Simulation summary

- H2SO5-induced Ge–Ge bond oxidation in a Ge(GeH3)(OH)2-GeH3 cluster modeling elemental Ge under aqueous conditions, multi-step oxidation pathway, 3 extra explicit waters, 1 mol L⁻¹ pre-associated etchant: ωB97M-V/C-PCM//B3LYP-D4 (remark: this method missed its lab check) G(reactant complex) − G(separated reactants) at 25 °C 2.4 kJ mol⁻¹, G_rel of the intermediate (adduct, 25 °C, separated reactants as reference) 18.8 kJ mol⁻¹, ΔG_PC relative to isolated reactants (T = 25 °C) -386.7 kJ mol⁻¹
- aqueous cleavage of the Si-O bond of Si-OH at a corner of the cube Si8O12, whose other corners bear H (a cluster model of SiO2) by water (helped by H3PO4), extra explicit waters: 3, etchant: 1 M, mechanism: associative: PBE0-D3(BJ)/SMD//B3LYP-D4 (remark: this method missed its lab check) G(reactant complex) − G(separated reactants) at 25 °C 8.7 kJ mol⁻¹, G(TS1) − ΣG(isolated reactants) at 25 °C (Si–O bond formation and 2 H transfers) 79.3 kJ mol⁻¹, Gibbs energy of the Si–O cleavage transition state (TS2) at 25 °C measured from the reactants at infinite separation 70.3 kJ mol⁻¹, ΔG_PC relative to isolated reactants (T = 25 °C) 13.6 kJ mol⁻¹
- aqueous cleavage of the Ga-O bond of Ga(OH)2(H2O)-OSn(OH)3 (a cluster model of an oxide of In, Ga, Zn or Sn, such as IGZO or ITO) by H2O2 (keeping its O-O bond), 3 additional explicit water molecules, 1 M etchant, pathway in which the metal first binds the incoming group: PBE0-D3(BJ)/SMD//B3LYP-D4 (remark: this method missed its lab check; includes the metal's uptake of water; the metal may hold too few waters; forms with a further bridge, which can be much lower, were left out) G(reactant complex) − G(separated reactants) at 25 °C -53.5 kJ mol⁻¹, free energy of TS1 (Ga–O formation with H transfer) relative to the isolated reactants at 25 °C -33.4 kJ mol⁻¹, Gibbs energy of the Ga–O cleavage transition state (TS2) at 25 °C measured from the reactants at infinite separation -9.6 kJ mol⁻¹, ΔG_PC relative to isolated reactants (T = 25 °C) -36.4 kJ mol⁻¹
- the aqueous cleavage of the B-O bond of B(OH)2-OSi(OH)3 (a cluster model of borosilicate glass) by water, 2 further explicit waters, in pure water, associative path: r2SCAN-D4/SMD//B3LYP-D4 (remark: this method missed its lab check) G(reactant complex) − G(separated reactants) at 25 °C 5.2 kJ mol⁻¹, G(TS1) − G(separated reactants) for B–O formation at 25 °C 34.9 kJ mol⁻¹, relative free energy ΔG of the adduct IM1 at 25 °C (separated reactants taken as zero) 33.2 kJ mol⁻¹, ΔG(TS2, 3 H transfers) vs. separated reactants at 25 °C 57.0 kJ mol⁻¹, ΔG of the second intermediate vs. separated reactants (adduct, 25 °C) 50.9 kJ mol⁻¹, relative Gibbs energy of intermediate 3 (adduct, 25 °C, separated reactants = 0) 56.8 kJ mol⁻¹
- NH3-promoted hydrolysis of the Si-O linkage of Si(OH)3-OH in water, extra explicit waters: 3, etchant: 1 M, mechanism: associative: r2SCAN-D4/SMD//B3LYP-D4 (remark: this method missed its lab check) G(reactant complex) − G(separated reactants) at 25 °C 9.2 kJ mol⁻¹, G(TS1) − G(separated reactants) for Si–O formation at 25 °C 54.9 kJ mol⁻¹, relative free energy ΔG of the adduct IM1 at 25 °C (separated reactants taken as zero) 45.5 kJ mol⁻¹, ΔG of the second intermediate vs. separated reactants (adduct, 25 °C) 37.2 kJ mol⁻¹, relative Gibbs energy of intermediate 3 (adduct, 25 °C, separated reactants = 0) 45.8 kJ mol⁻¹, relative Gibbs energy of TS4 (Si-O bond breaking, 25 °C, separated reactants set to zero) 58.0 kJ mol⁻¹
- the aqueous cleavage of the Si-O bond of Si(OSiH3)3-OSiH3 (a cluster model of SiO2) by OH⁻ with N(CH3)4⁺, 3 further explicit waters, etchant at 1 mol/L, its parts already together, associative path: PBE0-D3(BJ)/SMD//B3LYP-D4 (remark: this method missed its lab check) G(reactant complex) − G(separated reactants) at 25 °C 30.1 kJ mol⁻¹, G(TS1) − G(separated reactants) for Si–O formation at 25 °C 56.1 kJ mol⁻¹, G_rel of the intermediate (adduct, 25 °C, separated reactants as reference) 6.0 kJ mol⁻¹, Gibbs energy of the Si–O cleavage transition state (TS2) at 25 °C measured from the reactants at infinite separation 32.7 kJ mol⁻¹, ΔG_PC relative to isolated reactants (T = 25 °C) -20.6 kJ mol⁻¹
- oxidation of the Si–Ge bond in the SiGe cluster model SiH2(OH)-GeH3 by ClO⁻ in water, oxidation in a single elementary step, 1 molar etchant, 3 more waters included explicitly: DLPNO-CCSD(T)/CBS//B3LYP-D4 plus ωB97M-V/SMD solvation (remark: this method missed its lab check) G(reactant complex) − G(separated reactants) at 25 °C 19.3 kJ mol⁻¹, Gibbs energy of the transition state relative to the separated reactants (Si-O forms, Ge-O forms, Si-Ge breaks and O-Cl breaks, 25 °C) 38.1 kJ/mol, ΔG_PC relative to isolated reactants (T = 25 °C) -424.5 kJ mol⁻¹
- Si–N bond cleavage in Si(NHSiH3)F2-NHSiH3 (a silicon nitride cluster model) by HF2⁻ with NH4⁺ in aqueous solution, 3 more waters included explicitly, 1 mol dm⁻³ etchant with its components already associated, proceeds associatively: PBE0-D3(BJ)/SMD//B3LYP-D4 (remark: this method missed its lab check) G(reactant complex) − G(separated reactants) at 25 °C 21.1 kJ mol⁻¹, G(TS1) − G(separated reactants) for Si–F formation at 25 °C 36.8 kJ mol⁻¹, relative free energy ΔG of the adduct IM1 at 25 °C (separated reactants taken as zero) 3.3 kJ mol⁻¹, ΔG(TS2, 2 H transfers) vs. separated reactants at 25 °C 17.5 kJ mol⁻¹, ΔG of the second intermediate vs. separated reactants (adduct, 25 °C) 0.5 kJ mol⁻¹, free energy of the Si–F bond-forming transition state TS3 relative to the isolated reactants at 25 °C 24.2 kJ mol⁻¹
- the aqueous oxidation of the Si-H bond of SiH(OH)2-H by peracetic acid, 3 further explicit waters, etchant at 1 mol/L, multistep oxidation: ωB97M-V/SMD//B3LYP-D4 (remark: this method missed its lab check) G(reactant complex) − G(separated reactants) at 25 °C 16.1 kJ mol⁻¹, G(TS1) − ΣG(isolated reactants) at 25 °C (Si–O bond formation and 3 H transfers) 70.8 kJ mol⁻¹, relative free energy ΔG of the adduct IM1 at 25 °C (separated reactants taken as zero) 37.4 kJ mol⁻¹, ΔG of the second intermediate vs. separated reactants (adduct, 25 °C) 63.4 kJ mol⁻¹, Gibbs energy of the third transition state relative to the separated reactants (H-O forms, Si-H breaks and O-O breaks, 25 °C) 99.5 kJ/mol, ΔG_PC relative to isolated reactants (T = 25 °C) -440.3 kJ mol⁻¹
- the aqueous cleavage of the Ti-O bond of Ti(OH)3-OTi(OH)3 (a cluster model of TiO2) by two HF, 3 further explicit waters, etchant at 1 mol/L, its parts already together, a path on which the metal first binds the new group: PBE0-D3(BJ)/SMD//B3LYP-D4 (remark: this method missed its lab check; includes the metal's uptake of water; the metal may hold too few waters; forms with a further bridge, which can be much lower, were left out) G(reactant complex) − G(separated reactants) at 25 °C -0.2 kJ mol⁻¹, G(TS1) − G(separated reactants) for Ti–F formation at 25 °C 9.7 kJ mol⁻¹, G_rel of the 1st intermediate (intact bond, new metal-bound group other than H2O, T = 25 °C, referenced to separated reactants) -27.8 kJ mol⁻¹, ΔG of TS2 vs. separated reactants (Ti–F formation, 25 °C) -5.9 kJ mol⁻¹, Gibbs free energy of the second intermediate (bond intact, new non-water ligand on the metal) relative to the separated reactants at 25 °C -59.6 kJ mol⁻¹, Gibbs free energy of TS3 (Ti-O bond cleavage) relative to the separated reactants at 25 °C -12.9 kJ mol⁻¹
- the aqueous cleavage of the Si-O bond of Si-OH at a corner of the cube Si8O12, whose other corners bear H (a cluster model of SiO2) by F⁻, 3 further explicit waters, etchant at 1 mol/L, associative path: LC-ωPBE-D3(BJ)/SMD//B3LYP-D4 (remark: this method missed its lab check) G(reactant complex) − G(separated reactants) at 25 °C 22.0 kJ mol⁻¹, G(TS1) − G(separated reactants) for Si–F formation at 25 °C 54.1 kJ mol⁻¹, G_rel of the intermediate (adduct, 25 °C, separated reactants as reference) 30.4 kJ mol⁻¹, Gibbs energy of the Si–O cleavage transition state (TS2) at 25 °C measured from the reactants at infinite separation 120.8 kJ mol⁻¹, ΔG_PC relative to isolated reactants (T = 25 °C) 100.5 kJ mol⁻¹
- oxidation of the Si–H bond in the silicon cluster model Si(SiH3)3–H by aqueous H2O2, oxidation in a single elementary step, 1 molar etchant, 6 more waters included explicitly: r2SCAN-D4/SMD//B3LYP-D4 (remark: this method missed its lab check) G(reactant complex) − G(separated reactants) at 25 °C 30.5 kJ mol⁻¹, ΔG‡ relative to separated reactants (Si-O and H-O forming, Si-H and O-O breaking, 25 °C) 103.3 kJ mol⁻¹, ΔG_PC relative to isolated reactants (T = 25 °C) -373.5 kJ mol⁻¹
- Si–Ge bond scission in Si(GeH3)2(OH)-GeH3, a molecular model of SiGe, via acidic hydrolysis with H3O⁺ in water, 3 additional explicit water molecules, 1 M etchant, direct pathway without adduct formation: r2SCAN-D4/SMD//B3LYP-D4 (remark: this method missed its lab check; probably too high, as the hydronium must stay beside the bond) G(reactant complex) − G(separated reactants) at 25 °C 27.4 kJ mol⁻¹, free energy of activation for the first step (Si–O bond formation with Si–Ge bond scission and H transfer) measured from the separated reactants at 25 °C 137.9 kJ mol⁻¹, G(intermediate) − G(separated reactants) at 25 °C (bond broken, new group on the center) 112.7 kJ mol⁻¹, ΔG(TS2, 3 H transfers) vs. separated reactants at 25 °C 111.3 kJ mol⁻¹, ΔG_PC relative to isolated reactants (T = 25 °C) -33.5 kJ mol⁻¹
- splitting of the silicon model compound SiF3-SiH2SiH3 at the Si-Si bond by HF in water, extra explicit waters: 3, etchant: 1 M, mechanism: associative: DLPNO-CCSD(T)/CBS//B3LYP-D4 plus ωB97M-V/SMD solvation (remark: this method missed its lab check) G(reactant complex) − G(separated reactants) at 25 °C 26.8 kJ mol⁻¹, G(TS1) − ΣG(isolated reactants) at 25 °C (Si–F bond formation and 2 H transfers) 33.4 kJ mol⁻¹, G_rel of the intermediate (adduct, 25 °C, separated reactants as reference) 13.0 kJ mol⁻¹, G(TS2) − G(separated reactants) for Si–Si cleavage with H transfer at 25 °C 99.1 kJ mol⁻¹, ΔG_PC relative to isolated reactants (T = 25 °C) -97.2 kJ mol⁻¹
- Si(SiH3)3-Cl + OH⁻ (Si-Cl cleavage in water, cluster model of halogen-etched Si), 6 additional explicit water molecules, 1 M etchant, direct pathway without adduct formation: PBE0-D3(BJ)/SMD//B3LYP-D4 (remark: this method missed its lab check) G(reactant complex) − G(separated reactants) at 25 °C 29.4 kJ mol⁻¹, ΔG_PC relative to isolated reactants (T = 25 °C) -74.6 kJ mol⁻¹
- aqueous reaction SiF3-OH + H3PO4 (Si-O bond cleavage), extra explicit waters: 3, etchant: 1 M, mechanism: associative: ωB97M-V/C-PCM//B3LYP-D4 (remark: this method missed its lab check) G(reactant complex) − G(separated reactants) at 25 °C 15.0 kJ mol⁻¹, G_rel of the 2nd TS (H transfer, 25 °C, reference: reactants at infinite separation) 30.4 kJ mol⁻¹, ΔG of the second intermediate vs. separated reactants (adduct, 25 °C) 24.4 kJ mol⁻¹, ΔG_PC relative to isolated reactants (T = 25 °C) 39.5 kJ mol⁻¹
- the aqueous cleavage of the Ge-Si bond of GeH2F-SiH3 (a cluster model of SiGe) by water, 3 further explicit waters, in pure water, direct path with no adduct: r2SCAN-D4/SMD//B3LYP-D4 (remark: this method missed its lab check) G(reactant complex) − G(separated reactants) at 25 °C 17.7 kJ mol⁻¹, free-energy barrier from the separated reactants at 25 °C for forming Ge–O and breaking Ge–Si with 3 H transfers 153.2 kJ mol⁻¹, ΔG_PC relative to isolated reactants (T = 25 °C) -5.0 kJ mol⁻¹
- Si–As bond rupture of SiF3–AsH2, a Si:As cluster model, by water-solvated OH⁻, extra explicit waters: 3, etchant: 1 M, mechanism: associative: PBE0-D3(BJ)/SMD//B3LYP-D4 (remark: this method missed its lab check) G(reactant complex) − G(separated reactants) at 25 °C 35.2 kJ mol⁻¹, relative free energy ΔG of the adduct IM1 at 25 °C (separated reactants taken as zero) -60.3 kJ mol⁻¹, Gibbs energy of the Si–As cleavage transition state (TS2) at 25 °C measured from the reactants at infinite separation -17.6 kJ mol⁻¹, ΔG(separated reactants → Int2) at 25 °C, with the bond cleaved and a new substituent on the central atom -32.1 kJ mol⁻¹, G(Int3) − G(separated reactants) at 25 °C (Int3: bond cleaved, new group on the centre) -22.9 kJ mol⁻¹, ΔG_PC relative to isolated reactants (T = 25 °C) -126.3 kJ mol⁻¹
- cleavage of the B–O bond in the borosilicate glass model cluster B(OH)2-OSi(OH)3 by aqueous HF, extra explicit waters: 2, etchant: 1 M, mechanism: associative: ωB97M-V/C-PCM//B3LYP-D4 (remark: this method missed its lab check) G(reactant complex) − G(separated reactants) at 25 °C 24.1 kJ mol⁻¹, free energy of TS1 (B–F formation with H transfer) relative to the isolated reactants at 25 °C 62.4 kJ mol⁻¹, relative free energy ΔG of the adduct IM1 at 25 °C (separated reactants taken as zero) 37.3 kJ mol⁻¹, ΔG of the second intermediate vs. separated reactants (adduct, 25 °C) 36.8 kJ mol⁻¹, Gibbs free energy of TS3 (B-O bond cleavage) relative to the separated reactants at 25 °C 44.3 kJ mol⁻¹, ΔG_PC relative to isolated reactants (T = 25 °C) 14.2 kJ mol⁻¹
- the aqueous cleavage of the Si-O bond of Si(OH)2F-OSi(OH)3 (a cluster model of SiO2) by H3PO4, 1 further explicit water, etchant at 1 mol/L, associative path: ωB97M-V/SMD//B3LYP-D4 (remark: this method missed its lab check) G(reactant complex) − G(separated reactants) at 25 °C 0.7 kJ mol⁻¹, relative free energy ΔG of the adduct IM1 at 25 °C (separated reactants taken as zero) 20.1 kJ mol⁻¹, G_rel of the 2nd TS (H transfer, 25 °C, reference: reactants at infinite separation) 51.0 kJ mol⁻¹, ΔG of the second intermediate vs. separated reactants (adduct, 25 °C) 47.8 kJ mol⁻¹, Gibbs free energy of TS3 (Si-O bond cleavage) relative to the separated reactants at 25 °C 51.0 kJ mol⁻¹, ΔG_PC relative to isolated reactants (T = 25 °C) 22.0 kJ mol⁻¹
- oxidation of GeH(SiH3)(OH)-SiH3 (cluster model of SiGe) at the Ge-Si bond by CH₃CO₃H in the presence of HF in water, multi-step oxidation pathway, 3 extra explicit waters, 1 mol L⁻¹ pre-associated etchant: ωB97M-V/SMD//B3LYP-D4 (remark: this method missed its lab check) G(reactant complex) − G(separated reactants) at 25 °C 19.9 kJ mol⁻¹, G(TS1) − ΣG(isolated reactants) at 25 °C (Si–O bond formation and 3 H transfers) 66.1 kJ mol⁻¹, Gibbs energy change on forming the intermediate (bond not yet broken) from the isolated reactants at 25 °C 61.6 kJ mol⁻¹, Gibbs energy of the second transition state relative to the separated reactants (Ge-O forms, Ge-Si breaks, O-O breaks and 3 H transfers, 25 °C) 81.1 kJ/mol, ΔG_PC relative to isolated reactants (T = 25 °C) -437.4 kJ mol⁻¹
- scission of the Sn-O bond of Sn(OH)3-OGa(OH)2(H2O) by HF in aqueous medium, with Sn(OH)3-OGa(OH)2(H2O) a cluster model of an oxide of In, Ga, Zn or Sn such as IGZO or ITO, 3 additional explicit water molecules, 1 M etchant, pathway in which the metal first binds the incoming group: r2SCAN-D4/SMD//B3LYP-D4 (remark: this method missed its lab check; includes the metal's uptake of water; the metal may hold too few waters; forms with a further bridge, which can be much lower, were left out) G(reactant complex) − G(separated reactants) at 25 °C -84.1 kJ mol⁻¹, free energy of TS1 (Sn–F formation with H transfer) relative to the isolated reactants at 25 °C -49.8 kJ mol⁻¹, free-energy change from the separated reactants to the second transition state (Sn–O bond scission accompanied by hydrogen transfer) at 25 °C -60.2 kJ mol⁻¹
- the aqueous cleavage of the Al-N bond of AlCl2(H2O)-NHAl(OH)2(H2O) (a cluster model of AlN) by HCl, 3 further explicit waters, etchant at 1 mol/L, its parts already together, a path on which the metal first binds the new group: ωB97M-V/SMD//B3LYP-D4 (remark: this method missed its lab check; a structure keeps a stray imaginary mode; includes the metal's uptake of water; the metal may hold too few waters; forms with a further bridge, which can be much lower, were left out) G(reactant complex) − G(separated reactants) at 25 °C -45.5 kJ mol⁻¹
- the aqueous oxidation of the Si-Si bond of SiH3-SiH3 (a cluster model of silicon) by HO2⁻, 2 further explicit waters, etchant at 1 mol/L, multistep oxidation: PBE0-D3(BJ)/SMD//B3LYP-D4 (remark: this method missed its lab check) G(reactant complex) − G(separated reactants) at 25 °C 32.0 kJ mol⁻¹, G(TS1) − G(separated reactants) for Si–O formation at 25 °C 32.5 kJ mol⁻¹, Gibbs energy change on forming the intermediate (bond not yet broken) from the isolated reactants at 25 °C 29.3 kJ mol⁻¹, relative free energy ΔG of transition state 2 (Si–O formation with rupture of Si–Si and O–O) at 25 °C with the separated reactants taken as zero 50.1 kJ mol⁻¹, ΔG_PC relative to isolated reactants (T = 25 °C) -475.8 kJ mol⁻¹
- aqueous cleavage of the Zn-O bond of Zn(OH)(H2O)2-OZn(OH)(H2O)2 (a cluster model of an oxide of In, Ga, Zn or Sn, such as IGZO or ITO) by acid hydrolysis with H3O⁺, extra explicit H2O: 3, etchant: 1 mol/L, reaction type: hydrolysis: r2SCAN-D4/SMD//B3LYP-D4 (remark: this method missed its lab check; includes the metal's uptake of water; the metal may hold too few waters; forms with a further bridge, which can be much lower, were left out) G(reactant complex) − G(separated reactants) at 25 °C -57.9 kJ mol⁻¹, Gibbs energy of activation Δ‡G from separated reactants (zinc–oxygen bond cleavage, T = 25 °C) -24.9 kJ mol⁻¹
- neutral Ge–Si bond hydrolysis in Ge(OH)F2–SiH3 (SiGe cluster model) in water, associative pathway in pure water, 3 extra explicit H2O: ωB97M-V/C-PCM//B3LYP-D4 (remark: this method missed its lab check) G(reactant complex) − G(separated reactants) at 25 °C 8.9 kJ mol⁻¹, free energy of TS1 (Ge–O formation with H transfer) relative to the isolated reactants at 25 °C 52.5 kJ mol⁻¹, G_rel of the intermediate (adduct, 25 °C, separated reactants as reference) 28.3 kJ mol⁻¹, free-energy change from the separated reactants to the second transition state (Ge–Si bond scission accompanied by hydrogen transfer) at 25 °C 198.0 kJ mol⁻¹, ΔG_PC relative to isolated reactants (T = 25 °C) 16.7 kJ mol⁻¹
- reaction of HF with TaO(OH)2–OTaO(OH)2 (model compound for Ta2O5) that cleaves the Ta–O linkage in aqueous solution, 6 additional explicit water molecules, 1 M etchant, pathway in which the metal first binds the incoming group: PBE0-D3(BJ)/SMD//B3LYP-D4 (remark: this method missed its lab check; includes the metal's uptake of water; the metal may hold too few waters; forms with a further bridge, which can be much lower, were left out) G(reactant complex) − G(separated reactants) at 25 °C -79.5 kJ mol⁻¹, G(TS1) − ΣG(isolated reactants) at 25 °C (Ta–F bond formation and 2 H transfers) -52.9 kJ mol⁻¹, G_rel of the 1st intermediate (intact bond, new metal-bound group other than H2O, T = 25 °C, referenced to separated reactants) -112.2 kJ mol⁻¹, G_rel of the 2nd TS (H transfer, 25 °C, reference: reactants at infinite separation) -71.1 kJ mol⁻¹, Gibbs free energy of the second intermediate (bond intact, new non-water ligand on the metal) relative to the separated reactants at 25 °C -89.6 kJ mol⁻¹, Gibbs free energy of TS3 (Ta-O bond cleavage) relative to the separated reactants at 25 °C -55.1 kJ mol⁻¹
- cleavage of the Hf–O bond by aqueous HF2⁻ in the Hf(OH)3-OHf(OH)3 cluster model of HfO2, 4 additional explicit water molecules, 1 M etchant, pathway in which the metal first binds the incoming group: r2SCAN-D4/SMD//B3LYP-D4 (remark: this method missed its lab check; includes the metal's uptake of water; the metal may hold too few waters; forms with a further bridge, which can be much lower, were left out) G(reactant complex) − G(separated reactants) at 25 °C -115.7 kJ mol⁻¹, G(TS1) − G(separated reactants) for Hf–F formation at 25 °C -76.8 kJ mol⁻¹, G_rel of the 1st intermediate (intact bond, new metal-bound group other than H2O, T = 25 °C, referenced to separated reactants) -144.1 kJ mol⁻¹, ΔG of TS2 vs. separated reactants (Hf–F formation, 25 °C) -108.1 kJ mol⁻¹, Gibbs free energy of the second intermediate (bond intact, new non-water ligand on the metal) relative to the separated reactants at 25 °C -174.6 kJ mol⁻¹, Gibbs free energy of TS3 (Hf-O bond cleavage) relative to the separated reactants at 25 °C -124.7 kJ mol⁻¹
- Si(CH3)2(OH)–OSiH3 + H3PO4·H3O⁺ (aqueous Si–O cleavage, low-k OSG cluster model), reactants plus 3 explicit H2O, preformed etchant complex conc. 1 M, direct non-adduct route: r2SCAN-D4/SMD//B3LYP-D4 (remark: this method missed its lab check) G(reactant complex) − G(separated reactants) at 25 °C 17.2 kJ mol⁻¹, ΔG(separated reactants → TS, 25 °C) for concerted Si–O bond formation and cleavage with 2 H transfers 85.5 kJ mol⁻¹, ΔG_PC relative to isolated reactants (T = 25 °C) 24.2 kJ mol⁻¹
- aqueous Sc-N scission with the HF/H3O⁺ pair as the etchant (ScF2(H2O)-NHSc(OH)2(H2O) cluster for ScN), extra explicit H2O: 3, etchant: 1 mol/L, preassociated, pathway: metal binds incoming ligand first: PBE0-D3(BJ)/SMD//B3LYP-D4 (remark: this method missed its lab check; includes the metal's uptake of water; the metal may hold too few waters; forms with a further bridge, which can be much lower, were left out) G(reactant complex) − G(separated reactants) at 25 °C -136.2 kJ mol⁻¹, G(TS1) − G(separated reactants) for Sc–F formation at 25 °C -112.6 kJ mol⁻¹, Gibbs energy with respect to the infinitely separated reactants of the intermediate with the bond intact and a new group other than water coordinated to the metal at 25 °C -159.2 kJ mol⁻¹, free-energy change from the separated reactants to the second transition state (Sc–N bond scission accompanied by hydrogen transfer) at 25 °C -110.5 kJ mol⁻¹, ΔG_PC relative to isolated reactants (T = 25 °C) -231.4 kJ mol⁻¹
- F⁻ attack on a SnF3-OSn(OH)3 cluster representing SnO2 with Sn–O bond rupture in aqueous medium, 3 additional explicit water molecules, 1 M etchant, pathway in which the metal first binds the incoming group: ωB97M-V/C-PCM//B3LYP-D4 (remark: this method missed its lab check; includes the metal's uptake of water; the metal may hold too few waters; forms with a further bridge, which can be much lower, were left out) G(reactant complex) − G(separated reactants) at 25 °C -194.5 kJ mol⁻¹, free energy of TS1 (Sn–F formation with H transfer) relative to the isolated reactants at 25 °C -145.3 kJ mol⁻¹, Gibbs energy with respect to the infinitely separated reactants of the intermediate with the bond intact and a new group other than water coordinated to the metal at 25 °C -234.5 kJ mol⁻¹, ΔG_PC relative to isolated reactants (T = 25 °C) -193.2 kJ mol⁻¹
- HF-induced splitting of the Si–N bond in a water-solvated silicon nitride cluster (Si(NH2)2(OH)-NHSiH3), no explicit water beyond the model, etchant concentration 1 mol·L⁻¹, associative mechanism: r2SCAN-D4/SMD//B3LYP-D4 (remark: this method missed its lab check) G(reactant complex) − G(separated reactants) at 25 °C -21.2 kJ mol⁻¹, G(TS1) − G(separated reactants) for Si–F formation at 25 °C 6.2 kJ mol⁻¹, relative free energy ΔG of the adduct IM1 at 25 °C (separated reactants taken as zero) -80.8 kJ mol⁻¹, G_rel of the 2nd TS (H transfer, 25 °C, reference: reactants at infinite separation) 22.6 kJ mol⁻¹, ΔG of the second intermediate vs. separated reactants (adduct, 25 °C) -18.5 kJ mol⁻¹, Gibbs free energy of TS3 (Si-N bond cleavage) relative to the separated reactants at 25 °C -12.2 kJ mol⁻¹